| Formula | Case | Theory | Remark | Result |
|---|---|---|---|---|
| S + Bi system (two neutral atoms in free space) | lowest electronic state found, relative to the separated-atom limit | scalar-relativistic ωB97M-V | not checked against measurements; lacks spin-orbit coupling, which matters here | interaction energy (1.6 Å apart) 11.41 eV; interaction energy (1.8 Å apart) 2.031 eV; interaction energy (2 Å apart) -1.885 eV; interaction energy (2.2 Å apart) -3.093 eV |
| an isolated pair of neutral Tc and In atoms | lowest electronic state found, relative to the separate atoms | scalar-relativistic r2SCAN | not checked against measurements; r2SCAN's free Tc atom has a configuration that isn't the lowest in CCSD(T) | interaction energy (1.8 Å apart) 6.862 eV; interaction energy (2 Å apart) 1.397 eV; interaction energy (2.2 Å apart) -0.857 eV; interaction energy (2.4 Å apart) -1.606 eV |
| Ni + Y system (two neutral atoms in free space) | lowest electronic state found, relative to the separated-atom limit | scalar-relativistic ωB97M-V | not checked against measurements | interaction energy (0.25 Å apart) 11062.3 eV; interaction energy (0.3 Å apart) 7197.8 eV; interaction energy (0.35 Å apart) 4788.8 eV; interaction energy (0.4 Å apart) 3338.1 eV; interaction energy (0.45 Å apart) 2388.4 eV; interaction energy (0.5 Å apart) 1739.3 eV |
| an isolated pair of neutral Tc and Pd atoms | lowest electronic state found, relative to the separate atoms | scalar-relativistic PBE0 | not checked against measurements | interaction energy (2.2 Å apart) -2.086 eV |
| Cd + I system (two neutral atoms in free space) | lowest electronic state found, relative to the separated-atom limit | scalar-relativistic ωB97M-V | not checked against measurements | interaction energy (2.4 Å apart) -0.878 eV; interaction energy (2.6 Å apart) -1.244 eV |
| Ar + Cs system (two neutral atoms in free space) | lowest electronic state found, relative to the separated-atom limit | scalar-relativistic PBE0 | not checked against measurements | interaction energy (2 Å apart) 7.898 eV; interaction energy (2.2 Å apart) 4.213 eV; interaction energy (2.4 Å apart) 2.209 eV; interaction energy (2.6 Å apart) 1.144 eV; interaction energy (2.8 Å apart) 0.591 eV; interaction energy (3 Å apart) 0.309 eV |
| W + Ir system (two neutral atoms in free space) | lowest electronic state found, relative to the separated-atom limit | scalar-relativistic Hartree-Fock | not checked against measurements; lacks spin-orbit coupling, which matters here | interaction energy (1.8 Å apart) 5.339 eV; interaction energy (2 Å apart) 2.320 eV |
| an isolated pair of neutral Zn and I atoms | lowest electronic state found, relative to the separate atoms | scalar-relativistic r2SCAN | not checked against measurements | interaction energy (1.3 Å apart) 44.20 eV; interaction energy (1.4 Å apart) 28.68 eV; interaction energy (1.5 Å apart) 18.42 eV; interaction energy (1.6 Å apart) 11.52 eV; interaction energy (1.8 Å apart) 3.741 eV; interaction energy (2 Å apart) 0.281 eV |
| Tc + Ir system (two neutral atoms in free space) | lowest electronic state found, relative to the separated-atom limit | scalar-relativistic Hartree-Fock | not checked against measurements | interaction energy (0.35 Å apart) 11011.6 eV; interaction energy (0.4 Å apart) 7552.8 eV; interaction energy (0.45 Å apart) 5249.2 eV; interaction energy (0.5 Å apart) 3714.6 eV; interaction energy (0.6 Å apart) 2006.7 eV; interaction energy (0.7 Å apart) 1156.4 eV |
| an isolated pair of neutral C and Ni atoms | lowest electronic state found, relative to the separate atoms | scalar-relativistic ωB97M-V | not checked against measurements | interaction energy (0.35 Å apart) 946.1 eV; interaction energy (0.4 Å apart) 677.1 eV; interaction energy (0.45 Å apart) 489.4 eV; interaction energy (0.5 Å apart) 352.8 eV; interaction energy (0.6 Å apart) 180.3 eV; interaction energy (0.7 Å apart) 94.36 eV |
| Ca + Zr system (two neutral atoms in free space) | lowest electronic state found, relative to the separated-atom limit | scalar-relativistic LDA | not checked against measurements | interaction energy (2 Å apart) 0.293 eV; interaction energy (2.2 Å apart) -0.598 eV; interaction energy (2.4 Å apart) -1.159 eV; interaction energy (2.6 Å apart) -1.397 eV |
| Be + Ar system (two neutral atoms in free space) | lowest electronic state found, relative to the separated-atom limit | scalar-relativistic LDA | not checked against measurements | interaction energy (0.07 Å apart) 9328.8 eV; interaction energy (0.1 Å apart) 5545.4 eV; interaction energy (0.125 Å apart) 3912.3 eV; interaction energy (0.15 Å apart) 2907.5 eV; interaction energy (0.2 Å apart) 1780.8 eV; interaction energy (0.25 Å apart) 1176.2 eV |